GGA-PBEsol gives rhombohedral AsGa4P3 (#160) a D_calc of 4.479 g/cc, an average nearest-neighbor distance of 2.363 Å, a unit-cell parameter a of 3.883 Å, a cell parameter along the c axis of 38.05 Å and an average Ga-site bond length (4 nearest neighbors) of 2.378 Å.
GGA-PBE gives orthorhombic Fe7Co5Ni2 intermetallic (#65) (+6.75% [100]/[001] shear strain) an average nearest-neighbor distance of 2.388 Å, a shortest bond length from Ni to its first coordination sphere of 2.390 Å and a longest Ni–neighbour distance in the first coordination sphere of 2.547 Å.